Relaxed structures from a DFT study of interstitial H near the interface of amorphous ZrO2 on amorphous Al2O3

They can include metastable forms and reference structures, such as a clean host or a free molecule. Learned potentials proposed many of the starting structures, and made any amorphous part.

A periodic cell (Al52HO158Zr40, charge -1), relaxed in r2SCAN:
251
Lattice="11 0 0 0 11 0 0 0 23.5601" pbc="T T T"
Al 3.499 7.052 0.006
O 0.711 4.497 0.118
Zr 0.015 6.535 0.177
Zr 1.128 9.454 0.341
Zr 4.631 2.184 0.373
O 2.315 0.13 0.532
O 9.614 3.095 0.53
O 3.817 5.335 0.531
O 6.994 7.211 0.503
Zr 8.136 1.773 0.811
O 9.925 8.194 1
Zr 7.952 8.886 1.045
Zr 4.435 10.004 1.017
O 8.556 10.907 1.398
O 1.39 7.597 1.464
O 4.348 7.689 1.47
O 0.842 1.915 1.632
O 7.443 4.95 1.575
O 6.247 9.8 1.762
Zr 5.385 5.708 1.929
O 4.341 0.992 1.96
O 4.998 3.604 2.025
O 10.196 5.769 2.095
Zr 0.001 3.776 2.16
O 0.597 9.922 2.289
O 6.946 1.591 2.555
O 3.193 9.789 2.647
Zr 2.026 0.571 2.748
Zr 10.637 8.127 2.949
O 1.647 4.293 3.044
O 8.474 8.941 3.101
Zr 2.978 7.849 3.247
Zr 8.332 5.328 3.376
O 3.954 6.061 3.411
O 6.682 6.672 3.368
Zr 7.415 10.773 3.442
Zr 5.189 2.309 3.586
O 9.526 3.579 3.612
O 1.204 7.039 3.973
O 3.285 1.549 4.091
O 9.068 0.707 4.204
O 6.969 3.92 4.216
O 9.428 6.954 4.345
O 0.975 0.726 4.476
O 6.063 9.556 4.457
Zr 2.719 4.855 4.609
O 4.441 3.807 4.764
Zr 7.482 7.932 4.875
O 10.943 9.019 4.854
Zr 8.347 2.488 5.045
O 6.516 1.407 5.103
O 3.439 8.367 5.12
Zr 10.39 10.823 5.538
O 1.751 3.334 5.638
O 7.539 5.986 5.732
O 8.495 9.607 5.689
Zr 0.13 7.138 5.813
Zr 2.355 1.37 5.986
Zr 5.87 4.712 6.03
O 1.714 5.844 6.138
Zr 4.788 9.422 6.149
O 4.194 0.395 6.275
O 10.039 1.945 6.295
O 10.236 5.388 6.45
O 4.228 5.887 6.485
O 6.466 8.274 6.636
O 7.758 3.497 6.717
O 1.329 10.828 6.784
O 4.915 3.205 7.238
Zr 0.729 4.117 7.241
O 1.051 8.024 7.405
Zr 5.769 1.346 7.528
Zr 8.474 5.33 7.596
Zr 7.86 9.535 7.646
O 9.952 10.424 7.586
O 7.794 0.764 7.654
Zr 2.917 6.855 7.703
O 1.586 2.326 7.93
O 8.952 7.537 7.88
O 6.427 5.254 8.033
O 3.721 8.724 7.956
O 5.835 10.286 7.968
Zr 9.541 1.589 8.271
O 10.006 3.738 8.426
O 1.573 5.425 8.547
Zr 0.75 9.83 8.454
O 3.941 0.953 8.845
Zr 5.107 4.141 9.09
O 6.147 2.336 9.327
O 4.113 6.026 9.446
O 0.005 0.729 9.537
O 8.607 5.59 9.622
O 8.46 9.513 9.638
Zr 4.299 10.032 9.551
Zr 2.248 1.754 9.8
O 3.211 3.63 9.812
O 2.181 10.402 9.85
Zr 9.419 7.511 9.958
O 0.074 8.695 10.048
O 8.947 2.187 10.136
O 5.812 8.501 10.157
O 2.308 7.411 10.269
Zr 2.127 5.346 10.515
O 0.814 3.732 10.645
Zr 9.622 4.077 10.63
O 5.753 10.954 10.736
O 5.608 4.018 11.14
O 10.654 6.093 11.1
Zr 4.5 7.271 11.082
Zr 7.254 9.685 11.235
Zr 5.671 1.875 11.315
Zr 10.132 0.879 11.489
O 3.721 1.589 11.477
O 3.685 9.102 11.476
O 8.409 7.881 11.625
Zr 1.557 8.968 11.577
O 1.281 1.452 11.767
O 8.103 0.478 11.971
O 8.256 4.464 12.161
O 3.255 5.934 12.218
O 6.173 6.587 12.215
O 10.182 2.757 12.294
Al 6.543 4.861 12.304
O 10.9 10.115 12.287
Al 0.889 3.188 12.369
Al 2.737 1.246 12.939
Al 10.782 6.302 12.871
O 1.137 7.478 13.027
Al 7.543 7.376 13.15
O 6.363 2.1 13.173
O 0.698 4.81 13.205
O 6.98 9.132 13.203
O 2.079 10.469 13.361
O 2.224 2.93 13.541
Al 8.031 1.373 13.605
O 9.12 6.347 13.695
Al 2.751 6.609 13.824
O 4.176 0.665 13.931
O 9.783 0.764 13.853
Al 0.292 10.692 14.043
Al 8.43 4.589 14.149
O 6.661 4.737 14.059
O 3.511 8.211 14.162
Al 3.509 10.015 14.431
O 8.636 2.859 14.491
O 4.38 5.946 14.68
O 7.075 0.431 14.812
Al 5.537 1.424 14.777
Al 1.523 4.087 14.841
O 6.778 7.372 14.933
Al 6.868 9.676 14.882
O 0.849 1.213 15.044
Al 10.218 2.146 15.075
Al 4.892 7.604 15.209
Al 5.436 4.731 15.306
O 1.939 5.831 15.267
O 5.162 9.511 15.408
O 10.8 9.665 15.391
O 10.816 3.865 15.477
O 5.188 3.009 15.553
O 8.243 9.177 15.874
O 8.422 5.249 15.983
O 2.911 10.668 15.973
Al 8.22 7.32 16.102
Al 2.161 1.292 16.235
O 2.334 3.172 16.176
O 10 7.098 16.383
O 9.649 1.261 16.505
Al 9.314 10.459 16.541
Al 10.219 5.196 16.618
O 5.192 0.867 16.71
Al 0.055 8.491 16.689
O 4.377 7.466 16.891
Al 2.178 6.248 17.01
O 5.867 4.982 17.075
Al 4.351 10.325 17.093
Al 5.439 2.492 17.274
O 1.624 7.937 17.346
Al 7.625 4.683 17.524
O 7.195 2.862 17.563
O 0.661 5.518 17.585
Al 8.515 1.712 17.748
O 7.393 7.187 17.695
O 8.006 0.039 17.796
O 10.342 9.731 17.815
O 2.502 1.52 17.929
Al 2.506 3.363 17.958
Al 5.672 7.736 18.017
O 9.524 4.341 18.091
O 3.15 5.216 18.07
O 5.651 9.5 18.123
O 3.104 10.049 18.429
O 4.366 3.209 18.529
Al 4.865 5.06 18.602
Al 2.178 8.678 18.877
Al 7.012 10.234 18.952
O 1.122 3.536 19.126
O 9.142 2.057 19.331
Al 0.108 5.046 19.26
O 7.603 5.131 19.278
O 5.332 6.658 19.351
Al 10.732 10.385 19.421
Al 2.844 0.522 19.493
H 4.615 0.827 19.503
Al 8.034 6.948 19.464
O 0.897 0.62 19.706
O 9.765 6.809 19.651
O 7.734 8.819 19.69
Al 8.777 3.827 19.777
O 0.688 8.959 19.812
O 3.009 7.858 20.183
O 6.781 0.38 20.327
O 1.087 6.183 20.268
Al 0.968 2.268 20.363
O 5.288 4.469 20.386
O 2.706 2.046 20.503
Al 3.944 3.24 20.56
Al 0.014 7.55 20.605
O 9.477 10.767 20.576
Al 8.285 1.273 20.73
O 10.206 4.231 20.745
O 7.79 3.02 21.032
Al 2.662 6.285 21.049
O 3.397 10.54 21.013
Al 5.738 6.081 21.124
Al 5.078 0.31 21.219
O 7.275 6.975 21.185
O 2.961 4.533 21.384
Al 7.187 8.719 21.368
Al 3.865 8.863 21.406
O 5.569 9.355 21.472
O 5.005 2.28 21.626
Al 6.354 3.442 21.846
O 4.353 6.929 21.933
O 0.404 2.389 22.08
O 0.078 8.069 22.313
Al 9.499 10.599 22.327
O 8.52 1.04 22.495
Al 10.321 3.836 22.547
O 6.382 5.054 22.54
O 8.3 9.319 22.59
O 2 6.38 22.768
O 9.384 5.494 22.942
O 5.04 0.3 23.116
Al 2.487 4.517 23.145
O 3.127 8.83 23.128
O 0.044 10.927 23.061
Al 1.253 1.507 23.452
O 2.739 2.749 23.455
O 6.573 2.683 23.502
Al 7.712 5.7 23.5

A periodic cell (Al52HO158Zr40, charge -1), relaxed in r2SCAN:
251
Lattice="11 0 0 0 11 0 0 0 23.5601" pbc="T T T"
Zr 0.115 6.381 0.203
Zr 1.152 9.412 0.285
Zr 4.669 2.195 0.404
O 4.053 5.347 0.443
O 2.34 0.118 0.489
O 9.736 3.13 0.462
O 7.01 7.228 0.477
Zr 8.211 1.835 0.786
O 1.233 4.71 0.859
O 9.947 8.138 0.98
Zr 8.013 8.878 1
Zr 4.479 9.976 1.058
O 8.605 10.936 1.299
O 1.413 7.654 1.485
O 4.369 7.693 1.485
O 0.902 1.918 1.631
O 7.42 4.934 1.579
O 6.304 9.792 1.762
O 4.36 0.976 1.967
O 5.001 3.571 2.034
Zr 5.409 5.677 1.979
O 10.162 5.735 2.133
O 0.596 9.961 2.236
Zr 0.12 3.772 2.265
O 6.995 1.591 2.525
Zr 2.046 0.543 2.708
O 3.208 9.768 2.657
Zr 10.668 8.158 2.912
O 8.525 8.969 3.064
Zr 2.968 7.806 3.225
Zr 8.389 5.335 3.354
O 3.896 5.988 3.393
O 6.7 6.688 3.372
Zr 7.471 10.768 3.413
Zr 5.247 2.28 3.583
O 9.504 3.583 3.626
O 1.499 4.049 3.592
O 1.192 7.049 3.966
O 3.329 1.522 4.072
O 9.116 0.721 4.174
O 6.991 3.921 4.19
O 9.447 6.993 4.338
O 6.108 9.568 4.441
O 1.03 0.727 4.466
O 4.535 3.773 4.751
Zr 2.827 4.83 4.789
O 10.983 9.047 4.84
Zr 7.523 7.941 4.856
Zr 8.405 2.504 5.042
O 6.567 1.403 5.113
O 3.495 8.316 5.101
Zr 10.433 10.842 5.512
O 7.574 6.005 5.72
O 8.53 9.63 5.654
Zr 0.116 7.14 5.785
Zr 2.472 1.304 5.918
Zr 5.956 4.688 5.987
O 2.129 3.294 6.099
Zr 4.837 9.389 6.123
O 4.288 0.364 6.225
O 1.688 5.852 6.165
O 10.076 2.003 6.262
O 10.227 5.366 6.413
O 4.199 5.809 6.487
O 6.52 8.29 6.633
O 7.727 3.519 6.689
O 1.392 10.858 6.82
O 4.98 3.183 7.184
Zr 0.679 4.149 7.293
Zr 5.904 1.364 7.421
O 1.075 8.029 7.374
O 10.005 10.418 7.54
O 7.907 0.799 7.635
Zr 8.479 5.367 7.617
Zr 7.911 9.59 7.619
Zr 2.903 6.855 7.689
O 9.021 7.528 7.863
O 3.751 8.716 7.936
O 6.429 5.284 8.008
O 5.883 10.329 7.951
O 1.023 2.304 8.207
Zr 9.74 1.615 8.294
O 9.896 3.851 8.447
Zr 0.759 9.791 8.441
O 1.483 5.492 8.574
O 3.859 0.983 8.78
Zr 5.086 4.157 8.994
O 6.168 2.35 9.26
O 4.086 6.019 9.414
Zr 4.287 10.057 9.497
O 10.914 0.504 9.631
O 8.45 9.49 9.618
O 3.159 3.615 9.658
O 8.543 5.635 9.662
Zr 2.194 1.745 9.781
O 2.184 10.389 9.84
Zr 9.408 7.518 9.964
O 0.094 8.649 10.049
O 9.023 2.181 10.121
O 5.793 8.503 10.13
O 2.329 7.409 10.279
Zr 2.144 5.326 10.492
Zr 9.593 4.108 10.64
O 0.803 3.767 10.687
O 5.729 10.967 10.696
O 5.558 4.048 11.063
O 10.604 6.093 11.127
Zr 4.479 7.287 11.055
Zr 5.632 1.901 11.173
Zr 7.226 9.677 11.205
O 3.694 1.649 11.449
Zr 10.121 0.845 11.499
O 3.687 9.122 11.459
O 8.385 7.916 11.635
Zr 1.56 8.962 11.566
O 1.261 1.449 11.755
O 8.106 0.441 11.959
O 8.205 4.457 12.163
O 3.243 5.918 12.201
O 6.143 6.577 12.208
O 10.155 2.748 12.315
Al 6.483 4.845 12.277
O 10.911 10.084 12.312
Al 0.856 3.192 12.383
Al 2.717 1.24 12.9
Al 10.763 6.304 12.886
O 6.421 2.166 13.012
O 1.137 7.467 13.03
Al 7.502 7.388 13.127
O 0.671 4.807 13.235
O 6.895 9.143 13.184
O 2.094 10.473 13.375
O 2.212 2.918 13.538
Al 8.062 1.377 13.557
O 9.079 6.353 13.685
O 4.213 0.652 13.83
Al 2.729 6.598 13.803
O 9.768 0.733 13.861
O 6.583 4.651 14.043
Al 0.297 10.668 14.046
Al 8.372 4.576 14.115
O 3.534 8.199 14.139
Al 5.572 1.539 14.449
Al 3.548 10.017 14.417
O 8.616 2.848 14.485
O 4.347 5.882 14.659
O 6.992 0.491 14.757
Al 1.511 4.086 14.837
O 6.743 7.333 14.897
Al 6.829 9.718 14.854
O 0.838 1.198 15.037
Al 10.207 2.13 15.064
Al 4.888 7.549 15.176
Al 5.366 4.634 15.296
O 1.923 5.831 15.259
O 5.156 9.511 15.446
O 10.818 9.638 15.4
O 10.818 3.827 15.478
O 5.165 2.846 15.568
O 8.231 9.172 15.784
O 8.395 5.245 15.919
O 3.003 10.758 15.947
Al 8.205 7.295 16.031
Al 2.15 1.313 16.214
O 2.353 3.173 16.166
O 9.979 7.078 16.367
O 9.638 1.214 16.471
Al 9.322 10.414 16.511
Al 10.21 5.172 16.585
Al 0.046 8.453 16.692
O 4.321 7.393 16.843
O 5.828 4.916 17.034
Al 2.195 6.228 16.997
Al 4.322 10.265 17.15
Al 5.453 2.4 17.319
O 5.227 0.731 17.377
O 1.608 7.903 17.355
O 7.195 2.844 17.516
Al 7.611 4.662 17.453
O 0.654 5.493 17.558
O 7.376 7.168 17.635
Al 8.476 1.653 17.683
O 7.979 10.975 17.723
O 10.331 9.7 17.813
O 2.418 1.518 17.926
Al 2.498 3.364 17.959
O 9.479 4.306 17.999
O 3.152 5.17 18.047
Al 5.632 7.62 17.967
O 5.546 9.345 18.194
O 2.968 10.045 18.396
O 4.353 3.154 18.544
Al 4.859 4.973 18.596
Al 2.128 8.631 18.893
Al 6.914 10.218 18.857
O 1.135 3.553 19.14
O 9.119 2.001 19.25
O 7.588 5.13 19.201
Al 0.112 5.072 19.25
O 5.3 6.573 19.309
Al 2.665 0.492 19.437
Al 8.075 6.952 19.388
Al 10.679 10.364 19.426
O 9.81 6.791 19.628
O 7.757 8.854 19.62
Al 8.735 3.781 19.653
O 0.845 0.615 19.766
O 0.661 8.961 19.842
O 6.694 0.414 20.217
O 1.161 6.21 20.207
O 3.041 7.91 20.194
O 2.735 1.998 20.449
Al 0.982 2.306 20.382
O 5.313 4.409 20.384
Al 3.946 3.22 20.603
O 10.134 4.204 20.608
Al 0.043 7.518 20.646
O 9.438 10.779 20.574
Al 8.258 1.255 20.659
O 3.74 10.636 20.747
O 7.764 2.988 20.93
Al 5.812 6.044 21.059
Al 2.713 6.296 21.056
O 7.32 6.977 21.079
Al 7.292 8.703 21.319
Al 4.009 8.889 21.338
Al 5.285 0.275 21.411
O 2.999 4.53 21.403
O 5.051 2.208 21.589
O 5.706 9.374 21.584
Al 6.378 3.431 21.81
O 4.468 6.956 21.853
O 0.454 2.474 22.085
H 0.49 5.051 22.34
O 0.201 8.019 22.341
Al 9.502 10.657 22.341
O 8.472 1.068 22.445
Al 10.28 3.938 22.401
O 6.474 5.051 22.458
O 8.394 9.297 22.548
O 2.163 6.415 22.795
O 9.35 5.498 22.975
O 0.076 10.948 23.021
O 3.254 8.878 23.052
O 5.133 0.305 23.196
Al 2.582 4.568 23.224
Al 1.273 1.53 23.448
O 2.801 2.754 23.421
O 6.606 2.706 23.481
Al 7.708 5.696 23.525
Al 3.682 7.076 23.499

A periodic cell (Al52HO158Zr40, charge -1), relaxed in r2SCAN:
251
Lattice="11 0 0 0 11 0 0 0 23.5601" pbc="T T T"
O 0.724 4.508 0.074
Zr 1.126 9.587 0.135
Zr 0.001 6.538 0.212
Zr 4.642 2.23 0.446
O 9.604 3.057 0.495
O 3.836 5.393 0.496
O 6.823 7.147 0.491
O 2.417 0.097 0.732
Zr 8.103 1.773 0.799
O 9.685 7.96 1.097
Zr 7.825 8.806 1.096
Zr 4.351 10.002 1.079
O 1.283 7.757 1.364
O 4.238 7.779 1.449
O 8.375 10.877 1.395
O 0.92 1.914 1.534
O 7.458 4.954 1.559
O 6.148 9.741 1.85
Zr 5.408 5.764 1.901
O 4.404 1.056 2.034
O 5.003 3.666 2.027
Zr 0.013 3.702 2.127
O 10.215 5.618 2.056
O 0.573 10.005 2.274
O 6.988 1.691 2.595
Zr 2.005 0.601 2.78
O 3.248 9.856 2.84
Zr 10.664 8.307 2.886
O 1.678 4.283 2.979
O 8.452 9.03 3.135
Zr 8.402 5.349 3.325
O 6.742 6.725 3.317
Zr 2.986 7.908 3.308
O 3.975 6.124 3.397
Zr 7.357 10.805 3.385
Zr 5.183 2.365 3.61
O 9.54 3.546 3.605
O 1.195 7.101 3.88
O 3.263 1.627 4.119
O 6.998 3.978 4.211
O 8.983 0.677 4.284
O 9.459 6.994 4.281
O 0.925 0.792 4.498
Zr 2.712 4.863 4.538
O 6.083 9.615 4.516
O 4.455 3.884 4.74
O 10.992 9.084 4.84
Zr 7.51 7.961 4.877
Zr 8.343 2.518 5.037
O 6.442 1.511 5.165
O 3.437 8.299 5.227
O 1.73 3.38 5.611
Zr 10.375 10.842 5.572
O 7.567 6.038 5.735
Zr 0.131 7.176 5.728
O 8.586 9.502 5.773
Zr 2.33 1.416 5.988
Zr 5.911 4.75 5.999
O 1.716 5.887 6.056
Zr 4.794 9.445 6.173
O 4.167 0.415 6.29
O 10.042 1.992 6.296
O 10.236 5.449 6.448
O 4.252 5.894 6.512
O 7.765 3.539 6.71
O 6.46 8.294 6.651
O 1.326 10.857 6.793
O 4.91 3.248 7.194
Zr 0.722 4.164 7.206
Zr 5.777 1.385 7.437
O 1.026 8.049 7.363
O 7.798 0.777 7.597
Zr 8.486 5.37 7.611
Zr 2.922 6.897 7.613
O 9.959 10.463 7.628
Zr 7.856 9.533 7.676
O 1.605 2.376 7.906
O 6.444 5.309 8.011
O 8.914 7.545 7.952
O 3.706 8.761 7.98
O 5.83 10.326 7.966
Zr 9.528 1.617 8.258
O 10.017 3.77 8.429
Zr 0.767 9.829 8.442
O 1.592 5.468 8.497
O 3.966 1.003 8.882
Zr 5.089 4.221 9.015
O 6.171 2.407 9.235
O 4.098 6.082 9.426
O 0.037 0.788 9.521
Zr 4.306 10.062 9.547
O 8.601 5.591 9.65
O 8.465 9.534 9.666
Zr 2.233 1.778 9.777
O 3.215 3.659 9.78
O 2.187 10.422 9.847
Zr 9.419 7.521 9.989
O 8.927 2.191 10.126
O 0.072 8.719 10.053
O 5.81 8.515 10.16
O 2.289 7.43 10.316
Zr 2.131 5.361 10.473
Zr 9.614 4.074 10.629
O 0.823 3.743 10.654
O 5.779 10.983 10.736
Zr 5.613 1.931 11.132
O 5.609 4.082 11.065
O 10.654 6.099 11.116
Zr 4.494 7.287 11.08
Zr 7.254 9.689 11.253
Zr 10.172 0.85 11.45
O 3.689 1.639 11.46
O 3.694 9.129 11.478
Zr 1.57 8.967 11.578
O 8.4 7.897 11.656
O 1.275 1.444 11.77
O 8.187 0.411 11.98
O 8.255 4.478 12.178
O 3.245 5.917 12.201
O 6.16 6.582 12.236
O 10.171 2.725 12.277
Al 6.531 4.852 12.291
O 10.925 10.11 12.308
Al 0.877 3.184 12.373
Al 2.726 1.234 12.914
Al 10.776 6.299 12.887
O 6.452 2.153 12.968
O 1.141 7.471 13.048
O 0.662 4.789 13.234
Al 7.523 7.382 13.162
O 6.93 9.133 13.227
O 2.102 10.473 13.4
Al 8.105 1.379 13.546
O 2.218 2.913 13.549
O 9.103 6.352 13.714
O 4.237 0.648 13.824
Al 2.743 6.597 13.804
O 9.797 0.747 13.89
O 6.617 4.642 14.057
Al 8.406 4.579 14.142
O 3.555 8.195 14.143
Al 0.302 10.682 14.062
Al 5.601 1.55 14.415
Al 3.57 10.018 14.423
O 8.648 2.849 14.482
O 4.37 5.869 14.664
O 7.013 0.504 14.753
Al 1.517 4.088 14.844
O 6.758 7.307 14.929
Al 6.84 9.738 14.881
O 0.852 1.203 15.069
Al 10.22 2.128 15.102
Al 4.902 7.537 15.185
Al 5.394 4.627 15.308
O 1.94 5.831 15.257
O 10.809 9.648 15.413
O 10.831 3.832 15.511
O 5.17 9.501 15.463
O 5.199 2.831 15.571
O 8.219 9.179 15.834
O 3.04 10.784 15.946
O 8.42 5.217 15.972
Al 8.198 7.3 16.078
Al 2.178 1.331 16.217
O 2.377 3.189 16.169
O 9.971 7.08 16.391
O 9.643 1.221 16.514
Al 9.323 10.419 16.544
Al 10.231 5.183 16.62
Al 0.04 8.454 16.696
O 4.297 7.358 16.848
Al 2.242 6.246 16.994
O 5.844 4.899 17.056
Al 4.324 10.285 17.167
Al 5.481 2.392 17.33
O 1.609 7.915 17.34
O 5.277 0.718 17.429
O 7.225 2.839 17.542
Al 7.628 4.648 17.502
O 0.691 5.517 17.565
Al 8.5 1.653 17.748
O 7.35 7.155 17.667
O 10.321 9.68 17.835
O 8.005 10.975 17.792
O 2.464 1.533 17.92
Al 2.505 3.371 17.964
Al 5.602 7.609 17.984
O 9.546 4.344 18.094
O 3.16 5.17 18.075
O 5.522 9.331 18.199
O 2.945 10.06 18.378
O 4.372 3.149 18.555
Al 4.869 4.959 18.614
Al 2.103 8.654 18.874
Al 6.874 10.229 18.875
O 1.123 3.54 19.128
Al 0.121 5.055 19.242
O 7.596 5.107 19.247
O 9.13 2.024 19.322
O 5.293 6.562 19.334
Al 2.648 0.504 19.43
Al 8.016 6.948 19.426
Al 10.653 10.361 19.448
O 9.745 6.829 19.637
O 0.807 0.633 19.669
O 7.68 8.844 19.669
Al 8.79 3.816 19.762
O 0.657 8.971 19.856
O 6.678 0.424 20.233
O 1.097 6.225 20.236
O 3.028 7.916 20.156
O 2.697 2.009 20.444
Al 0.934 2.282 20.368
O 5.304 4.399 20.408
Al 3.929 3.205 20.591
Al 10.976 7.545 20.63
O 9.431 10.753 20.642
Al 8.238 1.25 20.706
O 10.218 4.239 20.724
O 3.768 10.659 20.683
O 7.813 3.008 21.029
Al 2.679 6.319 21.024
Al 5.739 6.035 21.108
O 7.264 6.944 21.133
Al 3.951 8.931 21.31
Al 5.268 0.289 21.435
O 2.956 4.543 21.35
Al 7.202 8.671 21.357
O 5.04 2.201 21.579
O 5.642 9.371 21.618
Al 6.356 3.422 21.818
O 4.368 6.927 21.871
O 0.374 2.383 22.067
H 1.646 0.1 22.197
O 0.014 8.086 22.328
Al 9.344 10.563 22.4
O 8.286 0.958 22.478
Al 10.323 3.842 22.539
O 6.394 5.032 22.51
O 8.25 9.214 22.644
O 2.01 6.422 22.74
O 9.369 5.489 22.92
O 3.175 8.908 22.985
Al 2.498 4.553 23.124
O 5.071 0.32 23.228
Al 1.383 1.446 23.319
O 2.793 2.765 23.38
O 10.697 10.875 23.393
O 6.552 2.713 23.502
Al 7.701 5.69 23.487
Al 3.514 7.114 23.497
